DFT results

[PBE0-D3(BJ)//ωB97X-D3(BJ)] gaseous ZrCl3(dmp), name: trichloro(3-dimethylaminopropyl)zirconium (remark: not checked against measurements): vertical ionization energy = 8.95 eV, adiabatic ionization energy = 7.78 eV, vertical electron affinity = 0.36 eV, adiabatic electron affinity = 0.80 eV, anion vertical detachment energy = 1.18 eV
[PBE0-D3(BJ)/SMD//B3LYP-D4] rupture of the Si–N bond of Si(NH2)2F-NHSiH3 (a model cluster for silicon nitride) by a water molecule with the aid of ethane-1,2-diamine in aqueous solution, associative pathway, second alternative to the lowest one located, 3 additional explicit waters, etchant concentration 1 mol/L (remark: this method missed its lab check; ωB97M-V's Si-N barriers are far below those from measured etch rates): Gibbs energy barrier at 25 °C (largest rise from the reactants or any minimum reached first) = 59.3 kJ/mol
[r2SCAN + transition-state theory] oxygen vacancy in amorphous mixed In–Zn oxide, metal ratio In:Zn = 1:1, sample #7, 162 atoms (remark: a learned potential made the glass; not checked against measurements; corrected for the glass's own relaxation): activation energy of the defect's diffusivity (charge +2, 100 to 400 °C) = 1.27 eV, log10 of the diffusivity's Arrhenius prefactor in cm²/s (charge +2, 100 to 400 °C) = -1.6
[r2SCAN+rVV10] NH2/H-terminated AlN(10-10) (one NH2 on each surface Al, one H on each surface N), band of the scissor of NH2 bonded to Al and Hf (mixed with the scissor of NH2 bonded to Al; one mode per cell) at the reacting site after the step N-H* + HfCl4 → N-HfCl3* + HCl, supercell cross-section 0.9 nm² (remark: not checked against measurements; noisy force constants; the product may have lower forms): infrared intensity (per cell, field normal to the surface) = 6.6 km/mol
[PBEsol on HSE06 geometries] c-In2O3, O_{i}–Ti_{In} complex, charge 0, spin 1/2, on the In site with 6 O at a mean 2.19 Å, about C1 symmetry, nucleus: O with 1 Ti at 2.10 Å, 3 In at 2.12 to 2.23 Å and 1 O at 2.40 Å, 2.4 Å from the atom with the most spin (remark: this charge is never the stable one; the sign means little, as η is near 1): quadrupole coupling eQVzz/h of ¹⁷O = -0.71 MHz
[r2SCAN+rVV10] amorphous phase of La2Si2O7, reaction La-O + H2O → La-OH + H-O of one molecule with one La-O bond, at one 2.75 Å bond picked for a low transition state, with the attacked La bonded to 8 O, and the leaving O to 1 Si and 2 La at angles of 92° and 98° to the bond, in the product (remark: a learned potential made the glass; other bonds change too; the attacked bond doesn't fully break; the product is barely a minimum): Bader charge of the attacked La = 2.22 e, Bader charge of the leaving O = -1.50 e, Bader charge of the molecule's O = -1.33 e, Bader charge of the transferred H = 0.63 e
[CCSD(T)//PBE0-D3(BJ)] the gas-phase reaction RuO4 → RuO2 + O2 (remark: not checked against measurements; the program warned about an electronic state): reaction enthalpy at 298 K = 331.4 kJ/mol
[scalar-relativistic ωB97M-V] isolated neutral Tc–Rh diatomic system, lowest-energy state found, with respect to the isolated atoms (remark: not checked against measurements): interaction energy (1.3 Å apart) = 38.42 eV, interaction energy (1.4 Å apart) = 21.40 eV, interaction energy (1.5 Å apart) = 11.20 eV, interaction energy (1.6 Å apart) = 5.271 eV, interaction energy (1.8 Å apart) = 0.309 eV, interaction energy (2 Å apart) = -1.613 eV
[scalar-relativistic Hartree-Fock] isolated neutral Ti–Br diatomic system, lowest-energy state found, with respect to the isolated atoms (remark: not checked against measurements): interaction energy (2 Å apart) = -0.689 eV, interaction energy (2.2 Å apart) = -2.467 eV
[r2SCAN on r2SCAN+rVV10 geometries] slab model of the monoclinic ZrO2 (001) surface (P21/c, free-standing, 6 cation layers), each face losing 1 O per 27 Å² and gaining 2 F for every O lost (remark: not checked against measurements): surface energy (mean of both faces, relative to the crystal and free HF and H2O at 0 K) = -0.10 J/m2, energy relative to the bulk monoclinic (P21/c) phase and free HF and H2O at 0 K = -28.8 meV per cation, energy change from the bare film (per O replaced by 2 F, taking up HF and giving off H2O, negative if favorable) = -2.820 eV, magnitude of the difference between its faces' vacuum levels = 0.00 eV
[r2SCAN] alpha-quartz SiO2 (space group P3221), V_{O}–Sn_{Si} complex, spin state with total moment 1 μB for defect charge -1 and 0 μB for defect charge -2 (remark: the same atoms are lower as another defect; such energies were too low in their lab check): vertical photoionization energy (electron release from charge -2) = 1.63 eV, vertical emission energy if radiative (hole capture at charge -2) = 4.98 eV
[rev-vdW-DF2//r2SCAN+rVV10] GaF3(01-12) surface at its five-coordinated site, reaction Ga(NH3)2* + 3 F* → Ga vacancy + GaF3(NH3)2(g) at a top Ga atom (originally bonded to 5 F), 2.01 nm^2 surface supercell (remark: not checked against measurements; a state may be metastable): desorption energy of the etch product = 3.92 eV
[LDA] Al/Nb-codoped Hf0.5Zr0.5O2 in the antipolar Pbca phase, 12.5 cation% Al and 12.5 cation% Nb, zero pressure, one Hf12Zr12Al4Nb4O64 SQS (remark: not checked against measurements): energy relative to the polar Pca21 phase = 12.5 meV per formula unit
[scalar-relativistic Hartree-Fock] isolated neutral H–Sr diatomic system, lowest-energy state found, with respect to the isolated atoms (remark: not checked against measurements): interaction energy (0.6 Å apart) = 67.13 eV, interaction energy (0.7 Å apart) = 42.38 eV, interaction energy (0.8 Å apart) = 27.96 eV, interaction energy (0.9 Å apart) = 18.98 eV, interaction energy (1 Å apart) = 13.11 eV, interaction energy (1.1 Å apart) = 9.071 eV
[optB88-vdW//rev-vdW-DF2] the reaction Al(CH3CH(CH2)CH3)Cl* → AlCl* + CH3CH(CH2)CH3* on Al-terminated γ-TiAl(110) (remark: this method puts whole depositions too far uphill): reaction energy (each species adsorbed separately) = 0.38 eV
[ωB97X-D3(BJ)] gaseous RhCp(CO)2, name: dicarbonyl(cyclopentadienyl)rhodium: Hirshfeld charge on the Rh atom = 0.21 e, Hirshfeld charge on the cyclopentadienyl ligand = -0.08 e, Hirshfeld charge on each carbonyl ligand = -0.07 e
[RPBE//rev-vdW-DF2] adsorbed NO on the Si-terminated (011) facet of PtSi (axes chosen so that b < a < c) (remark: the same calculation in rev-vdW-DF2 missed its lab check): adsorption energy (negative if bound) = -0.83 eV, formation energy (against NH3(g), H2O(g) and H2(g)) = 3.27 eV
[r2SCAN] Ti5Si3 (space group P63/mcm), O_{i}, lowest-energy site, O coordinated by 6 Ti, O from H2O with H2 released (remark: not checked against measurements): solution energy (without zero-point energy) = -3.22 eV, solution energy (with zero-point energy) = -3.46 eV
[r2SCAN] wurtzite GaN, W_{i}, spin magnetic moments of 0 and 1 μB in charge states +4 and +3, respectively, metastable in charge state +3 (remark: such energies were too low in their lab check): vertical emission energy if radiative (electron capture at charge +4) = 0.73 eV, vertical photoionization energy (hole release from charge +4) = 1.64 eV
[transition-state theory on PBE0-D3(BJ)] the gas-phase reaction W(OEt)6 + NH3 → W(NH2)(OEt)5 + EtOH (remark: not checked against measurements; the barrier from the reactants' complex may be much higher): log10 of the rate per molecule in s⁻¹ under 100 Pa of the co-reactant (200 °C) = -10.2, log10 of the rate per molecule in s⁻¹ under 100 Pa of the co-reactant (300 °C) = -8.1, log10 of the rate per molecule in s⁻¹ under 100 Pa of the co-reactant (400 °C) = -6.6
[ωB97M-V//r2SCAN+rVV10] β-ZrF4(100) with one added ZrF4 unit, reaction Zr(hfac)3* + F* + Hhfac(g) → Zr(hfac)4* + HF(g) at the added Zr atom (originally bonded to 6 F), 1.54 nm² cell (remark: not checked against measurements; a state may be metastable; crowded by its periodic images): reaction energy of the ligand's uptake = 0.42 eV
[HSE06 ΔSCF on r2SCAN geometries] HfSiO4 (space group I41/amd), interstitial H next to interstitial H, charge 0, atom: O with 1 Si at 1.62 Å and 2 Hf at 2.21 to 2.28 Å, 1.9 Å from the defect (remark: such values missed their lab check): core-level O 1s binding-energy shift (relative to the perfect crystal) = -0.38 eV
[rev-vdW-DF2] PH3 adsorbed on the clean Rh(111) surface, molecular adsorption, coverage 1.01 nm⁻² (remark: the same calculation in r2SCAN+rVV10 missed its lab check; at best metastable, as a reacted form is lower in r2SCAN+rVV10): adsorption energy (negative if bound) = -1.72 eV
[r2SCAN+rVV10] slab model of the monoclinic HfO2 (100) surface (P21/c, free-standing, 6 cation layers), substitutional NH on O sites, 1 per side per 27 Å² cell (remark: not checked against measurements): change from the bulk in the spacing between cation layers 1 and 2 (counted from the surface, mean of both faces) = -5.4 %, change from the bulk in the spacing between cation layers 2 and 3 (counted from the surface, mean of both faces) = -0.4 %, change from the bulk in the spacing between cation layers 3 and 4 (counted from the surface, mean of both faces) = -0.2 %
[ωB97M-V/SMD//B3LYP-D4 with no outer waters] [Sn(NH2OH)(H2O)5]²⁺ in aqueous solution, distorted pentagonal pyramidal, singlet, ligand bound by 1 O on N, protonated at amine N; ligand, in any protonation state: hydroxylamine: HOMO energy = -9.836 eV, LUMO energy (may be a diffuse state) = 0.543 eV, continuum solvation energy = -834.4 kJ/mol, dipole moment (about the center of mass) = 5.18 D
[r2SCAN+rVV10//rev-vdW-DF2] HCO on Cl-precovered Mo(110) (5.3 Cl/nm²), cell cross-section 1.12 nm^2 (remark: the same calculation in rev-vdW-DF2 missed its lab check on clean surfaces; the layer rearranges into a higher form than its reference, and a lower one may exist): formation energy (against CH4(g), H2O(g) and H2(g)) = 0.64 eV, change in adsorption energy from the clean surface (positive if weaker) = 0.39 eV
[r2SCAN+rVV10] (001) CuCl2 surface, top Cu atom (originally bonded to 4 Cl) carrying 1 THF, 1.67 nm^2 surface supercell (remark: a lower magnetic state may exist; a state may be metastable): Bader charge of the Cu atom = 1.07 e, total Bader charge of the ligands = 0.13 e, outward displacement of the Cu atom = 1.44 Å, length of the Cu atom's shortest bond to the surface = 2.26 Å, number of the Cu atom's remaining bonds to the surface = 4
[PBEsol] H-terminated Si(110) (apart from the reaction site), band of the bend of SiH bonded to two Cl and Si (the lower in wavenumber of 2 such; one mode per cell) at the reacting site after the step SiH2Cl2(g) → SiHCl2* + H* (at two bonded surface atoms (bare Si and bare Si)), supercell cross-section 1.3 nm² (remark: not checked against measurements; the product may have lower forms): infrared intensity (per cell, field normal to the surface) = 52 km/mol
[RPBE on r2SCAN geometries] Ru monovacancy in a-Ru50Ti50, avg. over sites (remark: not checked against measurements; a learned potential made the glass; sites were chosen for an easy hop of the host's atom): barrier for a neighbouring Ru atom to hop in = 0.67 eV
[LAK on r2SCAN geometries] amorphous In-Ga-Zn-O (In:Ga:Zn = 2:1:1), O atom (bonded to 2 In and 1 Zn at 1.84 to 2.16 Å), pristine, quenched model 6 (remark: such values missed their lab check; a learned potential made the glass): quadrupole coupling C_Q of ¹⁷O = 4.74 MHz
[r2SCAN on HSE06 geometries] β-Ga2O3 (space group C2/m), interstitial N, charge +1, spin 1, about Cs symmetry, nucleus: Ga with 4 O at 1.83 to 1.86 Å, 3.08 Å from the atom with the most spin (remark: the sign means little, as η is near 1): quadrupole coupling eQVzz/h of ⁶⁹Ga = -15.7 MHz
[CCSD(T)//ωB97X-D3(BJ)] reaction CH2CN(g) + e⁻ → CH2C⁺(g) + N(g) + 2e⁻, parent molecule: cyanomethyl radical (remark: not checked against measurements): thermochemical threshold energy at 0 K = 17.61 eV